Relaxed structures from a DFT study of Ti on Ge's site at the 30° Shockley partial in Ge (Fd-3m)

They can include metastable forms and reference structures, such as a clean host or a free molecule. Learned potentials proposed many of the starting structures, and made any amorphous part.

The defect in the dipole's cell (Ge575Ti), relaxed in r2SCAN:
576
Lattice="21.4749 -19.7064 0.976 20.3655 19.7064 -0.8394 0 0 16.0607" pbc="T T T"
Ge 12.504 9.422 -0.342
Ge 28.788 10.254 -0.289
Ge 17.225 6.144 -0.163
Ge 26.498 6.959 -0.194
Ge 26.495 9.409 -0.215
Ge 14.839 10.236 -0.224
Ge 21.853 10.228 -0.163
Ge 14.879 12.706 -0.191
Ge 21.942 2.857 -0.054
Ge 17.279 3.686 -0.094
Ge 24.249 3.67 -0.088
Ge 24.198 6.119 -0.15
Ge 19.547 6.958 -0.134
Ge 19.526 9.417 -0.147
Ge 21.854 12.69 -0.11
Ge 17.221 13.516 -0.123
Ge 24.169 13.513 -0.142
Ge 24.205 15.97 -0.075
Ge 17.279 15.979 -0.045
Ge 19.616 16.816 -0.027
Ge 19.746 -0.418 0.086
Ge 15.2 0.404 0.072
Ge 22.044 0.402 0.062
Ge 12.935 -0.43 0.153
Ge 12.971 -2.901 0.286
Ge 26.89 -2.865 0.267
Ge 29.328 -6.949 0.425
Ge 10.749 -6.302 0.459
Ge 31.663 -6.09 0.527
Ge 10.742 -3.896 0.458
Ge 31.668 -3.594 0.465
Ge 8.413 -7.022 0.583
Ge 6.142 -2.895 0.702
Ge 34.039 -2.833 0.879
Ge 6.203 -0.409 0.878
Ge 3.947 0.43 0.977
Ge 41.293 -0.419 1.11
Ge 39.008 0.42 1.173
Ge 4.232 2.888 1.204
Ge 34.262 -0.384 1.349
Ge 6.601 3.689 1.282
Ge 6.647 6.156 1.368
Ge 34.563 3.769 1.495
Ge 34.585 6.207 1.539
Ge 8.996 6.94 1.579
Ge 11.344 10.27 1.64
Ge 32.258 3 1.717
Ge 13.709 6.134 1.746
Ge 29.959 7.011 1.67
Ge 29.946 9.449 1.694
Ge 9.599 -0.654 1.793
Ge 11.433 2.809 1.752
Ge 13.752 3.668 1.831
Ge 27.668 6.154 1.804
Ge 16.037 6.956 1.827
Ge 16.004 9.42 1.796
Ge 23.04 9.386 1.813
Ge 18.328 10.232 1.846
Ge 25.339 10.222 1.797
Ge 25.315 12.676 1.844
Ge 18.458 2.86 1.937
Ge 25.42 2.863 1.925
Ge 20.771 3.681 1.942
Ge 27.712 3.7 1.859
Ge 20.714 6.137 1.883
Ge 23.038 6.935 1.854
Ge 18.375 12.697 1.889
Ge 20.701 13.532 1.904
Ge 30.091 -0.393 2.017
Ge 25.553 0.407 2.017
Ge 20.748 15.99 1.972
Ge 23.075 16.81 1.956
Ge 16.286 -0.421 2.134
Ge 23.253 -0.418 2.06
Ge 11.748 0.382 2.133
Ge 18.586 0.406 2.091
Ge 18.764 -16.814 2.194
Ge 21.087 -15.984 2.173
Ge 21.138 -13.526 2.248
Ge 21.068 -3.69 2.209
Ge 16.421 -2.876 2.225
Ge 23.381 -2.872 2.213
Ge 16.526 -12.686 2.306
Ge 23.465 -12.707 2.264
Ge 16.526 -10.236 2.332
Ge 23.48 -10.246 2.296
Ge 18.837 -9.418 2.292
Ge 25.809 -9.432 2.344
Ge 18.813 -6.964 2.279
Ge 25.798 -6.968 2.323
Ge 14.173 -6.165 2.346
Ge 21.126 -6.146 2.268
Ge 14.129 -3.711 2.291
Ge 28.085 -3.681 2.319
Ge 28.127 -6.147 2.404
Ge 9.583 -3.011 2.433
Ge 30.405 -2.82 2.398
Ge 32.24 0.643 2.357
Ge 30.491 -10.279 2.51
Ge 11.898 -9.46 2.456
Ge 11.882 -7.022 2.479
Ge 32.842 -6.95 2.571
Ge 7.256 -6.217 2.611
Ge 7.278 -3.778 2.655
Ge 35.191 -6.164 2.782
Ge 7.58 0.378 2.8
Ge 35.238 -3.697 2.869
Ge 37.607 -2.895 2.948
Ge 2.831 -0.423 2.978
Ge 0.546 0.419 3.04
Ge 37.894 -0.436 3.174
Ge 35.637 0.4 3.272
Ge 7.801 2.826 3.271
Ge 35.698 2.886 3.449
Ge 10.175 6.081 3.624
Ge 33.43 7.012 3.566
Ge 10.172 3.584 3.686
Ge 31.099 3.886 3.691
Ge 31.093 6.292 3.691
Ge 12.51 6.938 3.726
Ge 12.511 9.423 3.679
Ge 28.789 10.236 3.732
Ge 26.506 6.966 3.821
Ge 26.478 9.417 3.813
Ge 14.847 10.241 3.803
Ge 14.872 12.714 3.831
Ge 14.943 2.847 3.884
Ge 28.87 2.89 3.864
Ge 17.266 3.666 3.923
Ge 24.254 3.681 3.931
Ge 17.204 6.122 3.854
Ge 24.201 6.137 3.875
Ge 19.522 6.94 3.881
Ge 19.461 9.398 3.86
Ti 21.84 10.236 3.86
Ge 21.868 12.757 3.918
Ge 17.213 13.519 3.899
Ge 24.191 13.542 3.87
Ge 24.238 15.996 3.934
Ge 28.905 0.419 3.998
Ge 21.951 2.861 3.959
Ge 17.266 15.981 3.982
Ge 19.604 16.811 4.002
Ge 19.795 -0.414 4.088
Ge 26.641 -0.416 4.078
Ge 15.071 0.396 4.121
Ge 22.093 0.407 4.064
Ge 22.22 -16.815 4.172
Ge 17.635 -15.979 4.226
Ge 24.56 -15.986 4.196
Ge 17.595 -3.695 4.232
Ge 24.56 -3.696 4.245
Ge 19.897 -2.87 4.204
Ge 12.764 -0.459 4.232
Ge 17.672 -13.522 4.293
Ge 24.619 -13.525 4.275
Ge 19.987 -12.701 4.265
Ge 26.959 -12.714 4.341
Ge 19.994 -10.242 4.296
Ge 15.369 -9.421 4.349
Ge 22.313 -9.426 4.3
Ge 15.346 -6.971 4.341
Ge 22.292 -6.968 4.285
Ge 24.614 -6.154 4.314
Ge 17.651 -6.149 4.288
Ge 12.97 -2.906 4.309
Ge 26.875 -2.865 4.285
Ge 13.07 -10.264 4.431
Ge 26.985 -10.244 4.366
Ge 29.334 -6.949 4.439
Ge 29.324 -9.432 4.488
Ge 10.7 -6.175 4.484
Ge 31.672 -6.095 4.538
Ge 10.682 -3.712 4.492
Ge 31.686 -3.601 4.473
Ge 8.407 -7.023 4.601
Ge 6.195 -2.914 4.708
Ge 6.405 -0.45 4.824
Ge 34.076 -2.856 4.876
Ge 4.1 0.41 4.941
Ge 32.312 0.637 4.924
Ge 41.227 -0.423 5.173
Ge 38.941 0.417 5.246
Ge 4.255 2.879 5.207
Ge 34.449 -0.422 5.254
Ge 6.616 3.68 5.277
Ge 6.656 6.15 5.373
Ge 34.586 3.777 5.477
Ge 34.593 6.214 5.548
Ge 32.291 2.99 5.598
Ge 9.002 6.939 5.59
Ge 29.954 7.016 5.738
Ge 29.946 9.453 5.736
Ge 11.342 10.272 5.657
Ge 11.402 2.792 5.784
Ge 13.698 6.123 5.767
Ge 27.662 6.156 5.826
Ge 16.03 6.949 5.845
Ge 16.005 9.415 5.83
Ge 25.324 10.22 5.844
Ge 30.266 -0.367 5.925
Ge 25.414 2.864 5.949
Ge 13.736 3.651 5.853
Ge 27.705 3.703 5.869
Ge 20.715 6.137 5.894
Ge 23.039 6.933 5.898
Ge 23.019 9.383 5.914
Ge 18.332 10.228 5.877
Ge 18.379 12.694 5.9
Ge 25.307 12.673 5.865
Ge 20.699 13.547 5.928
Ge 18.463 2.861 5.95
Ge 20.774 3.681 5.954
Ge 20.755 16 5.998
Ge 23.088 16.813 5.965
Ge 16.324 -0.422 6.099
Ge 23.225 -0.419 6.108
Ge 18.614 0.407 6.073
Ge 25.515 0.408 6.082
Ge 18.753 -16.816 6.218
Ge 21.079 -15.983 6.196
Ge 21.065 -3.691 6.227
Ge 16.426 -2.878 6.231
Ge 23.376 -2.873 6.231
Ge 21.133 -13.524 6.267
Ge 16.532 -12.682 6.315
Ge 23.46 -12.701 6.282
Ge 16.528 -10.233 6.346
Ge 23.481 -10.24 6.312
Ge 18.838 -9.417 6.309
Ge 18.811 -6.963 6.299
Ge 25.806 -6.96 6.337
Ge 21.124 -6.147 6.286
Ge 14.135 -3.714 6.313
Ge 28.103 -3.663 6.329
Ge 11.573 0.356 6.257
Ge 11.899 -9.464 6.443
Ge 25.812 -9.426 6.361
Ge 11.887 -7.027 6.442
Ge 14.179 -6.168 6.354
Ge 28.138 -6.134 6.414
Ge 30.436 -2.803 6.398
Ge 30.492 -10.281 6.525
Ge 32.836 -6.948 6.591
Ge 7.247 -6.224 6.633
Ge 9.55 -3 6.583
Ge 7.255 -3.786 6.704
Ge 35.182 -6.159 6.809
Ge 35.224 -3.688 6.904
Ge 2.9 -0.419 6.936
Ge 7.393 0.416 6.928
Ge 37.585 -2.885 6.975
Ge 0.613 0.419 7.01
Ge 37.742 -0.416 7.24
Ge 9.529 -0.648 7.258
Ge 7.765 2.848 7.306
Ge 35.44 0.449 7.357
Ge 35.655 2.916 7.473
Ge 10.165 6.085 7.644
Ge 33.434 7.012 7.58
Ge 10.153 3.591 7.708
Ge 31.157 3.7 7.69
Ge 31.141 6.163 7.696
Ge 12.503 6.938 7.743
Ge 12.505 9.422 7.696
Ge 26.497 6.96 7.84
Ge 26.487 9.411 7.837
Ge 14.841 10.237 7.824
Ge 28.783 10.255 7.752
Ge 14.878 12.706 7.841
Ge 29.074 0.444 7.949
Ge 14.964 2.853 7.896
Ge 28.869 2.892 7.872
Ge 17.279 3.686 7.936
Ge 17.225 6.144 7.868
Ge 24.197 6.121 7.906
Ge 19.547 6.958 7.896
Ge 19.525 9.417 7.88
Ge 21.849 10.231 7.904
Ge 21.852 12.694 7.916
Ge 17.22 13.517 7.907
Ge 24.168 13.514 7.887
Ge 21.942 2.857 7.977
Ge 24.249 3.671 7.954
Ge 17.279 15.98 7.987
Ge 24.205 15.971 7.956
Ge 19.614 16.822 8.019
Ge 19.746 -0.418 8.117
Ge 26.766 -0.414 8.059
Ge 15.199 0.404 8.103
Ge 22.044 0.402 8.093
Ge 22.235 -16.815 8.18
Ge 17.614 -15.981 8.246
Ge 24.573 -15.988 8.2
Ge 17.586 -3.693 8.25
Ge 19.889 -2.872 8.222
Ge 12.935 -0.43 8.184
Ge 17.662 -13.523 8.311
Ge 24.626 -13.527 8.283
Ge 19.98 -12.702 8.283
Ge 19.994 -10.243 8.312
Ge 22.314 -9.424 8.316
Ge 22.298 -6.965 8.299
Ge 17.64 -6.149 8.305
Ge 24.621 -6.149 8.327
Ge 24.567 -3.689 8.257
Ge 12.97 -2.901 8.317
Ge 26.89 -2.865 8.297
Ge 26.966 -12.722 8.351
Ge 26.986 -10.25 8.379
Ge 13.053 -10.247 8.447
Ge 15.363 -9.428 8.365
Ge 15.335 -6.977 8.359
Ge 29.323 -9.433 8.502
Ge 29.328 -6.949 8.455
Ge 10.749 -6.302 8.49
Ge 10.742 -3.896 8.49
Ge 31.668 -3.594 8.495
Ge 8.412 -7.021 8.614
Ge 31.663 -6.09 8.557
Ge 6.142 -2.895 8.732
Ge 34.039 -2.833 8.91
Ge 6.203 -0.409 8.909
Ge 3.947 0.43 9.009
Ge 41.292 -0.415 9.146
Ge 39.007 0.422 9.204
Ge 4.232 2.888 9.234
Ge 6.602 3.688 9.313
Ge 34.263 -0.385 9.379
Ge 6.647 6.155 9.399
Ge 34.564 3.768 9.526
Ge 34.586 6.207 9.569
Ge 8.995 6.94 9.611
Ge 32.259 2.999 9.747
Ge 29.96 7.01 9.701
Ge 29.951 9.449 9.727
Ge 11.341 10.27 9.674
Ge 9.6 -0.654 9.825
Ge 11.434 2.81 9.784
Ge 13.712 6.136 9.777
Ge 27.67 6.153 9.835
Ge 16.027 9.423 9.839
Ge 25.316 10.227 9.848
Ge 13.754 3.67 9.862
Ge 27.713 3.699 9.89
Ge 20.713 6.136 9.913
Ge 16.04 6.959 9.859
Ge 23.027 6.952 9.903
Ge 23.005 9.407 9.901
Ge 18.357 10.237 9.884
Ge 18.375 12.699 9.918
Ge 25.314 12.678 9.875
Ge 20.702 13.518 9.934
Ge 30.092 -0.394 10.047
Ge 25.555 0.403 10.049
Ge 18.459 2.862 9.968
Ge 25.422 2.857 9.96
Ge 20.772 3.679 9.972
Ge 20.752 15.979 10.01
Ge 23.075 16.808 9.988
Ge 23.253 -0.419 10.09
Ge 18.587 0.408 10.122
Ge 18.763 -16.813 10.224
Ge 21.087 -15.984 10.203
Ge 21.068 -3.691 10.239
Ge 23.381 -2.873 10.243
Ge 16.287 -0.42 10.164
Ge 11.749 0.383 10.164
Ge 21.138 -13.526 10.278
Ge 16.527 -12.686 10.336
Ge 23.464 -12.707 10.294
Ge 23.48 -10.246 10.326
Ge 18.838 -9.418 10.322
Ge 18.813 -6.964 10.309
Ge 21.126 -6.146 10.298
Ge 14.13 -3.711 10.322
Ge 28.085 -3.682 10.349
Ge 16.422 -2.876 10.255
Ge 16.527 -10.236 10.361
Ge 25.809 -9.432 10.374
Ge 25.798 -6.969 10.353
Ge 14.174 -6.165 10.377
Ge 28.127 -6.148 10.434
Ge 30.405 -2.821 10.428
Ge 32.241 0.643 10.387
Ge 30.488 -10.279 10.542
Ge 11.902 -9.46 10.487
Ge 11.884 -7.021 10.51
Ge 9.582 -3.011 10.464
Ge 32.841 -6.95 10.602
Ge 7.256 -6.218 10.642
Ge 7.277 -3.779 10.686
Ge 35.191 -6.164 10.814
Ge 7.578 0.375 10.833
Ge 35.237 -3.696 10.9
Ge 37.606 -2.895 10.979
Ge 2.83 -0.425 11.009
Ge 0.547 0.421 11.073
Ge 37.893 -0.436 11.205
Ge 35.637 0.4 11.303
Ge 7.801 2.823 11.302
Ge 35.699 2.886 11.479
Ge 33.432 7.011 11.596
Ge 10.172 3.583 11.716
Ge 31.101 3.885 11.722
Ge 10.175 6.08 11.654
Ge 31.095 6.291 11.721
Ge 12.513 9.423 11.71
Ge 12.51 6.938 11.756
Ge 26.481 9.417 11.843
Ge 14.85 10.241 11.833
Ge 28.792 10.237 11.762
Ge 14.95 2.854 11.914
Ge 28.872 2.888 11.894
Ge 17.218 6.139 11.884
Ge 24.202 6.136 11.906
Ge 19.541 6.955 11.912
Ge 26.507 6.966 11.851
Ge 19.523 9.415 11.895
Ge 21.842 10.237 11.899
Ge 14.873 12.714 11.861
Ge 21.859 12.696 11.93
Ge 17.214 13.518 11.93
Ge 24.179 13.514 11.9
Ge 28.906 0.417 12.028
Ge 21.951 2.86 11.99
Ge 17.272 3.679 11.954
Ge 24.255 3.679 11.961
Ge 17.267 15.98 12.012
Ge 24.225 15.973 11.965
Ge 19.605 16.808 12.033
Ge 19.795 -0.414 12.118
Ge 26.643 -0.421 12.108
Ge 22.094 0.406 12.095
Ge 22.219 -16.814 12.204
Ge 24.56 -15.986 12.226
Ge 19.897 -2.87 12.235
Ge 15.074 0.402 12.152
Ge 17.635 -15.978 12.257
Ge 17.672 -13.521 12.324
Ge 24.619 -13.525 12.305
Ge 19.987 -12.701 12.296
Ge 19.993 -10.243 12.327
Ge 22.313 -9.426 12.33
Ge 22.292 -6.968 12.315
Ge 24.614 -6.155 12.344
Ge 17.652 -6.149 12.318
Ge 17.595 -3.695 12.263
Ge 24.56 -3.697 12.275
Ge 12.972 -2.903 12.339
Ge 26.876 -2.868 12.315
Ge 12.767 -0.456 12.262
Ge 26.958 -12.714 12.372
Ge 26.983 -10.244 12.396
Ge 15.372 -9.421 12.379
Ge 15.347 -6.971 12.372
Ge 13.075 -10.264 12.461
Ge 29.321 -9.432 12.519
Ge 29.333 -6.949 12.469
Ge 10.701 -6.173 12.514
Ge 10.684 -3.71 12.522
Ge 31.685 -3.6 12.504
Ge 8.408 -7.022 12.631
Ge 31.672 -6.094 12.568
Ge 6.184 -2.926 12.738
Ge 34.075 -2.855 12.906
Ge 6.399 -0.459 12.854
Ge 4.098 0.408 12.972
Ge 32.312 0.637 12.954
Ge 41.227 -0.425 13.204
Ge 4.255 2.877 13.237
Ge 34.449 -0.422 13.285
Ge 38.941 0.416 13.277
Ge 6.615 3.679 13.307
Ge 6.656 6.149 13.403
Ge 34.587 3.777 13.508
Ge 32.292 2.989 13.629
Ge 34.594 6.213 13.579
Ge 9.001 6.938 13.62
Ge 11.339 10.272 13.684
Ge 11.403 2.792 13.813
Ge 13.7 6.124 13.796
Ge 29.956 7.016 13.767
Ge 29.953 9.452 13.761
Ge 13.737 3.652 13.882
Ge 27.707 3.701 13.898
Ge 20.715 6.137 13.926
Ge 27.664 6.155 13.855
Ge 16.032 6.95 13.875
Ge 23.029 6.95 13.911
Ge 16.025 9.416 13.85
Ge 23.004 9.405 13.888
Ge 18.358 10.231 13.902
Ge 25.315 10.224 13.861
Ge 18.38 12.693 13.93
Ge 25.308 12.673 13.896
Ge 20.707 13.515 13.949
Ge 30.267 -0.367 13.955
Ge 18.464 2.863 13.98
Ge 25.418 2.858 13.975
Ge 20.775 3.681 13.985
Ge 20.761 15.976 14.017
Ge 23.087 16.808 13.994
Ge 16.325 -0.421 14.129
Ge 23.225 -0.42 14.138
Ge 18.615 0.409 14.103
Ge 25.517 0.404 14.11
Ge 18.753 -16.816 14.249
Ge 21.078 -15.982 14.226
Ge 21.133 -13.523 14.297
Ge 16.533 -12.682 14.346
Ge 23.46 -12.701 14.313
Ge 23.48 -10.24 14.342
Ge 18.839 -9.417 14.34
Ge 18.811 -6.964 14.329
Ge 21.124 -6.147 14.317
Ge 14.136 -3.714 14.343
Ge 21.065 -3.692 14.257
Ge 16.427 -2.877 14.262
Ge 23.376 -2.874 14.261
Ge 11.574 0.356 14.287
Ge 16.529 -10.233 14.378
Ge 25.811 -9.425 14.392
Ge 25.805 -6.96 14.367
Ge 14.18 -6.167 14.384
Ge 28.138 -6.135 14.445
Ge 28.103 -3.664 14.36
Ge 30.436 -2.803 14.429
Ge 11.904 -9.464 14.47
Ge 11.889 -7.027 14.472
Ge 30.489 -10.281 14.554
Ge 32.836 -6.948 14.621
Ge 9.549 -3 14.613
Ge 7.248 -6.224 14.663
Ge 7.254 -3.787 14.734
Ge 35.181 -6.158 14.838
Ge 35.223 -3.688 14.934
Ge 37.584 -2.886 15.004
Ge 2.899 -0.423 14.965
Ge 0.614 0.42 15.038
Ge 7.391 0.413 14.957
Ge 9.528 -0.648 15.287
Ge 37.742 -0.416 15.27
Ge 7.764 2.846 15.335
Ge 35.44 0.449 15.388
Ge 35.656 2.916 15.504
Ge 33.434 7.012 15.61
Ge 10.153 3.59 15.738
Ge 31.157 3.7 15.72
Ge 10.165 6.084 15.673
Ge 31.141 6.163 15.727
Ge 12.503 6.938 15.771
Ge 14.964 2.853 15.926
Ge 28.87 2.892 15.903
Ge 29.074 0.445 15.979
Ge 26.767 -0.413 16.09
Ge 22.235 -16.815 16.21
Ge 24.573 -15.988 16.23
Ge 17.615 -15.982 16.277
Ge 17.662 -13.523 16.342
Ge 24.626 -13.527 16.313
Ge 19.98 -12.702 16.314
Ge 19.994 -10.243 16.343
Ge 22.314 -9.424 16.347
Ge 22.298 -6.965 16.33
Ge 17.64 -6.149 16.335
Ge 17.586 -3.693 16.28
Ge 24.567 -3.689 16.288
Ge 19.889 -2.872 16.252
Ge 26.966 -12.722 16.381
Ge 26.986 -10.25 16.409
Ge 15.363 -9.428 16.396
Ge 15.334 -6.977 16.39
Ge 24.621 -6.149 16.358
Ge 13.053 -10.247 16.478
Ge 29.323 -9.433 16.532
